Computed values

With DFT-PBEsol, we obtain for Mg4ZnO5 (space group C2/m) a volume per atom of 9.4 Å3/atom.